Compound & Theory & Remark & Result \\
\hline
amorphous Sn57Al35In8 oxide & r2SCAN+rVV10 & a learned potential made the glass & density 5.620 g/cm³; Young's modulus 136 GPa; mean coordination of the cations 5.43; mean bond length 1.998 Å; formation energy -2.20 eV/atom \\
amorphous Hf59Sc17Zr15Si9 oxide & r2SCAN & a learned potential made the glass & static dielectric constant 17.2 \\
amorphous Al62Si30Ba8 oxynitride with 34% N & r2SCAN & a learned potential made the glass & static dielectric constant 8.86 \\
amorphous Al40La38Hf22 oxide & r2SCAN with HSE06's shift & a learned potential made the glass & computed Tauc gap 5.55 eV; refractive index at 633 nm 1.941 \\